Calculated properties

Task: estimate the PBEsol (partly with r²SCAN force constants) + T-matrix and Boltzmann transport result for Fe at the Ga position in ZnInGaO4 [R3m] (ordered approximant, 1e20 defects/cc, each with charge +1 and 4 unpaired e⁻, excl. free-carrier scattering, directional avg.) (remark: the same calculation in r2SCAN missed its lab check on dopants that give free carriers; the defect's scattering is probably a little low; leaves out scattering by the defect's spin or reorientation; the change in the bonds probably reaches beyond the atoms calculated; the real, disordered material conducts heat much less well).
Answer: lattice thermal conductivity at 300 K (with only the defect's force-constant change) 22.3 W/(m K)

Task: estimate the ωB97M-V//ωB97X-D3(BJ) result for the gas-phase dissociation iPr-amd⁻ → (CH3)2CHNC(CH3)NC(CH3)2⁻ + H (parent molecule: the neutral radical of the N,N'-diisopropylacetamidinato ligand) (remark: not checked against measurements).
Answer: dissociation energy at 0 K 3.55 eV

Task: estimate the PBE0-D3(BJ)//ωB97X-D3(BJ) result for the gas-phase dissociative ionization e⁻ + HfCp(OMe)2 → HfCp(OMe)⁺ + OCH3 + 2 e⁻ (remark: not checked against measurements).
Answer: thermochemical threshold energy at 0 K 10.71 eV

Task: estimate the r²SCAN+rVV10 result for atomic H adsorbed on bare Ag(111) (coverage 0.87 per nm²) (remark: this method missed its lab check).
Answer: adsorption energy (negative if bound) -2.23 eV and adsorption energy (against half a free H2 molecule) 0.11 eV

Task: estimate the r2SCAN result for an H atom (neighbours Ga at 1.64 Å (which has 3 O), Ga at 1.97 Å (3 O); nearest O at 2.78 and 2.81 Å) at an O vacancy holding one H (charge 0; as H on metal; the missing O was bonded to 3 Ga; nearest metals Ga at 1.8 Å, Ga at 1.8 Å, Ga at 2.0 Å, Ga at 3.5 Å and Zn at 3.5 Å) in amorphous InGaZnO_x (In/Ga/Zn molar ratio 1/3/2) (remark: not checked against measurements; a learned potential made the glass; it may ionize in a larger cell; this form is never the stable one in HSE06).
Answer: isotropic ¹H hyperfine coupling 87 MHz, principal ¹H hyperfine value (smallest in size) 74.0 MHz, principal ¹H hyperfine value (middle in size) 75.0 MHz and principal ¹H hyperfine value (largest in size) 112 MHz

Task: estimate the ωB97X-D3(BJ) result for gaseous In(vinyl)3 (name: trivinylindium).
Answer: zero-point energy 3.411 eV

Task: estimate the HSE06 on r²SCAN geometries result for an O atom (bonded to 2 In and 2 Zn at 1.98 to 2.11 Å) in In-Zn-O in the amorphous phase (In:Zn at. ratio 1:1) (sample 2, generated by quenching, no defect introduced) (remark: such values missed their lab check; a learned potential made the glass).
Answer: quadrupole coupling C_Q of ¹⁷O 2.47 MHz

Q: What does DD-PBE0 on HSE06 geometries give for O on C's site next to a vacancy of Si in 3C-SiC [F-43m] (3C polytype, charge +1, spin 3/2, about C3v symmetry, nucleus: Si with 4 C at 1.85 to 1.89 Å, 1.85 Å from the atom with the most spin, mean of 3 alike) (remark: a state with opposed spins is lower; not HSE06's ground state)?
A: The net spin on the atom (in its Voronoi cell) is 0.011 electrons.

Task: estimate the r²SCAN+rVV10//rev-vdW-DF2 result for the transfer of one chlorine atom from SiClN(C(CH3)(NCH3))(CH3)* to the Si-terminated (011) face of RhSi (MnP structure, b < a < c) to leave SiN(C(CH3)(NCH3))(CH3)* (remark: not checked against measurements).
Answer: reaction energy (each species adsorbed separately) 0.01 eV

Q: What does r²SCAN-D4//ωB97X-D3(BJ) give for the gas-phase dissociative ionization e⁻ + Mo(MeCp)(CO) → Mo(MeCp)⁺ + CO + 2 e⁻ (remark: not checked against measurements; a ground state's spin is unsure)?
A: The thermochemical threshold energy at 0 K is 8.17 eV.

Q: What does r²SCAN with a full core hole give for an O atom (neighbours Zn at 1.98 Å (which has 5 O), In at 2.13 Å (4 O), In at 2.16 Å (6 O), In at 2.22 Å (6 O); 2.96 Å from the defect) at an O vacancy (charge 0; the missing O was bonded to 2 In, 1 Ga and 1 Zn; nearest metals Ga at 1.3 Å, In at 2.0 Å, In at 2.4 Å, Zn at 2.5 Å and In at 3.5 Å) in amorphous InGaZnO_x (In/Ga/Zn molar ratio 4/1/1) (1 eV broadening, energies calibrated against the measured ZnO peak) (remark: such values missed their lab check; a learned potential made the glass)?
A: The peak energy of the O K-edge absorption (5th of 6 peaks) is 541.5 eV and the peak energy of the O K-edge absorption (6th of 6 peaks) is 543.4 eV.

Q: What does r²SCAN+rVV10 give for AlHMe2 adsorbed on fluorinated monoclinic HfO2(-111), with 18.3 F per nm² (molecularly adsorbed at 0.76 per nm²) (remark: the surface is metastable, as it has a lower form; at best metastable, as a reacted form is lower in r2SCAN+rVV10; a bond of the surface opens)?
A: The shortest bond from adsorbate H to surface Hf is 1.95 Å, the shortest bond from adsorbate Al to surface F is 1.86 Å, the largest change in Al-H bond length on adsorption is 0.111 Å and the largest change in Al-C bond length on adsorption is -0.012 Å.

Q: What does r²SCAN with HSE06 band edges give for K at the Ge position in ordered Ge0.25Si0.75 [P-4m2] (ordered alloy, chemical potentials referenced to the elemental phases) (remark: not converged with the cell's size; not checked against measurements)?
A: The formation energy with Fermi level in mid gap is 4.60 eV and the most stable charge with Fermi level in mid gap is 0.00 e.

Task: estimate the r2SCAN result for P21/c-phase HfO2 doped with tin (6.25% of cations) and containing uncompensated oxygen vacancies (1.56% of oxygen sites) (0 GPa, Hf30Sn2O63 quasirandom supercell, single configuration) (remark: not checked against measurements).
Answer: energy relative to the polar Pca21 phase -48.2 meV per formula unit

Task: estimate the PBEsol (partly with r²SCAN force constants) + T-matrix and Boltzmann transport result for a Li interstitial in Ge (defects of charge +1, ignoring scattering from mobile carriers) (remark: the same calculation in r2SCAN missed its lab check on dopants that give free carriers; the host's gap nearly or wholly closes in this functional).
Answer: threshold defect concentration (lowering the lattice thermal conductivity at 300 K by 10%) 1.1e+20 cm⁻³

Q: What does PBE0-D3(BJ) on r²SCAN+rVV10 geometries give for one He atom in amorphous SiOC (9 at.% C, no H, modeled as Si42C10O64) (at one cell's lowest site, centred 2.97 Å from the nearest atom of the undisturbed glass, closest contacts He to O 2.98 Å and He to O 3.07 Å) (remark: not checked against measurements; the glass is a bond-switching model)?
A: The solution energy (from the free gas, negative if bound) is -0.05 eV.